| formula | space group | system | theory | remark | E_form [eV] |
|---|---|---|---|---|---|
| Mg2ZnO3 | P2_1/m, monoclinic | Vac_Zn^× defect, relative to the pure elements, supercell of 24 atoms | r2SCAN | - | 5.84 |
| WMo2S6 | - | Mo_W^× defect in a sheet, relative to the pure elements, supercell of 36 atoms | r²SCAN+D3(BJ) | - | -0.19 |
| Mg3Cd3S4Se2 | Cm, monoclinic | Cd_Mg^× defect (next to 5 S and 1 Se), relative to the pure elements, supercell of 36 atoms | PBEsol | - | 1.81 |
| Li3GaAl2O6 | C2/m, monoclinic | Vac_O^× defect (next to 1 Al, 2 Ga and 3 Li), relative to the pure elements, supercell of 36 atoms | PBE | doubtful: it includes the strain energy of another functional's geometry | 5.08 |
| Hf2ZrTiO8 | P-42m, tetragonal | Ti_i^× defect, relative to the pure elements, supercell of 24 atoms | revTPSS | doubtful: it includes the strain energy of another functional's geometry | 1.33 |
| Ge4Si | Imma, orthorhombic | Vac_Si^× defect, supercell of 30 atoms, under silicon-rich conditions | RPBE | doubtful: it includes the strain energy of another functional's geometry | 2.20 |
| NbW2MoS8 | P-6m2, hexagonal | Vac_S^× defect (site 3 of 4), relative to the pure elements, supercell of 36 atoms | PET-OMat-S (machine-learned potential) | doubtful: it includes the strain energy of another functional's geometry | 3.18 |
| In6AlAs7 | P1 | neutral As vacancy (site 5 of 7), 28-atom cell, from the pure elements | PBE | doubtful: it includes the strain energy of another functional's geometry | 1.99 |